At the ωB97X-D3(BJ) level, the reactant complex (RC) for the ligand-exchange reaction Nb(CH3)3Cl2 + Zn(C2H5)2 → Nb(C2H5)(CH3)2Cl2 + Zn(C2H5)(CH3) in the gas phase (singlet spin state) shows an entropy minus the summed entropies of the isolated reactants, all at 1 bar and 298 K of -172.2 J/(mol K) and an overall charge on the first reactant's atoms by Hirshfeld (stockholder) partitioning of 0.08 e.
According to DFT (r2SCAN), an ordered alloy with Cr on 1 of 16 W sites in W (Im-3m) (neutral W15Cr cell of symmetry Pm-3m, in tension along [100], other stresses relaxed) (remark: run without spin, though a magnetic state lies lower at the highest stress) has a transverse strain perpendicular to the loading direction and to [010] at 15% tensile strain of -4.4 %, a transverse strain perpendicular to the loading direction and to [010] at 17.5% tensile strain of -5.3 % and a transverse strain perpendicular to the loading direction and to [010] at 20% tensile strain of -6.4 %.
According to binary-encounter-Bethe (BEB) theory on G0W0 levels//ωB97X-D3(BJ), gaseous PtH (name: platinum monohydride) (remark: not checked against measurements) has a total ionisation cross section σ_ion for 10 eV electrons of 0.286 Å², a total ionisation cross section σ_ion for 12 eV electrons of 1.26 Å², a total ionisation cross section σ_ion for 15 eV electrons of 2.71 Å², a total ionisation cross section σ_ion for 20 eV electrons of 4.66 Å², a total ionisation cross section σ_ion for 30 eV electrons of 6.87 Å² and a total ionisation cross section σ_ion for 50 eV electrons of 8.34 Å².
At the PBE0-D3(BJ)/SMD//B3LYP-D4 with 12 explicit outer waters level, the reaction [Mn(C4H4O6)(H2O)3](aq) ⇌ [Mn(C4H3O6)(H2O)3]⁻(aq) + H⁺(aq) (ligand, in any protonation state: L-tartrate) (remark: the same calculation in ωB97M-V/SMD missed its lab check; the method's mean absolute error on like measurements is 2.2 log units) shows a pKa value at 25 °C of 5.9.
At the r2SCAN+rVV10//rev-vdW-DF2 level, Ti-precovered (17.6 atoms/nm²), Si-terminated C54-TiSi2(111) with adsorbed SiH2CH3 (cell cross-section 1.36 nm^2) (remark: the same calculation in rev-vdW-DF2 missed its lab check on clean surfaces; may include the slab's own magnetism; the program warned about an electronic state; an adsorbed state may be short-lived) shows an E_form (ref. CH4(g), SiH4(g), H2(g)) of -1.91 eV and a shift in adsorption energy vs. the clean surface (positive if weaker) of -1.61 eV.
At the r2SCAN with semicore states level, an In atom (bonded to 6 O at 2.08 to 2.26 Å) in amorphous In-Zn oxide (In:Zn = 5:1) (defect-free, quenched sample 7) (remark: such values missed their lab check, which had only other elements; a learned potential made the glass) shows a C_Q(¹¹⁵In) of -176 MHz.
At the transition-state theory with Eckart tunneling on ωB97M-V//ωB97X-D3(BJ) level, the abstraction Rh(EtCp)(CO)2(g) + OH(g) → Rh(cyclo[C(CH2CH2)CHCHCHCH])(CO)2(g) + H2O(g) (remark: not checked against measurements) shows a log₁₀[k_∞(100 °C)/(cm³ molec⁻¹ s⁻¹)] of -13.2, a log₁₀[k_∞(200 °C)/(cm³ molec⁻¹ s⁻¹)] of -13.3, a log₁₀[k_∞(300 °C)/(cm³ molec⁻¹ s⁻¹)] of -13.3 and a log₁₀[k_∞(400 °C)/(cm³ molec⁻¹ s⁻¹)] of -13.2.
At the LAK with a full core hole on r2SCAN geometries level, the mean spectrum of 8 random O atoms in a-GaZnO (Ga:Zn = 1:2) (defect-free quenched configuration #5, spectral broadening 1 eV, measured ZnO peak used as the energy calibration standard) (remark: not checked against measurements; a learned potential made the glass) shows a cross-section at the top of the only O K-edge NEXAFS peak of 1.10 Mb.
According to r2SCAN+rVV10, the band of the O-H stretch of weakly hydrogen-bonded OH bonded to Si (the higher in wavenumber of 2 such; 4 modes per cell) on α-cristobalite SiO2(101) surface with 4.9 single silanol groups per nm² (supercell cross-section 1.6 nm²) has a ⟨d⟩ of the stretching bonds of 0.964 angstrom, a longitudinal Cartesian force constant between the bonded atoms of 48.8 eV/Å² and a H···O hydrogen bond distance of 2.54 angstrom.
According to r2SCAN+rVV10, a surface O atom (bonded to H and Ga, and to Ga of the adsorbate; donating an H bond to O; 1.7 Å below the adsorbate-free surface's top heavy atom) beside the adsorbed product of the step O-Ga(NMe2)2* + H2O → O-Ga(NMe2)(OH)* + HNMe2 (earlier: Ga(NMe2)3 monomer binds at O-H and loses NMe2 as HNMe2) on amorphous InGaZnO4 with 6.9 OH groups/nm² (adsorbed at an areal density of 0.86/nm²) (remark: one small patch, and a learned potential made the glass; the surface is metastable, as it has a lower form; the product may have lower forms) has a r(O-H) of 0.97 angstrom, a r(O-Ga) of 2.05 angstrom, an O(surface)-Ga(adsorbate) bond distance of 1.88 angstrom and a H···acceptor distance of the hydrogen bond donated to O of 1.86 angstrom.
At the HSE06+D3(BJ) level, interstitial hydrogen near the interface between amorphous HfO2 and monolayer WS2 (z = 6.0 Å into a-HfO2 (z = 0 at interface 1), nearest bonded atoms 1 O at q = +1 and 2 Hf at q = -1) (remark: one site in one model; one charge is only metastable; not converged with the cell's size; its depth differs with its charge; this method missed its lab check) shows an E_t − E_v (+1/-1), a-HfO2 of 4.12 eV and a thermodynamic transition level (+1/-1), energy below the conduction band minimum of amorphous HfO2 of 1.44 eV.
According to DFT (PBEsol), the band of the bend of OH bonded to two Hf (the highest in wavenumber of 6 such; one mode per cell) at the reacting site after the step O-H* + TaCl5 → O-TaCl4* + HCl on (-111) facet of monoclinic HfO2 hydroxylated to 2.3 terminal and 2.3 bridging OH sites per nm² (supercell cross-section 1.3 nm²) (remark: not checked against measurements; the product may have lower forms) has an integrated IR absorption intensity per cell, polarised along the surface normal of 0.5 km/mol.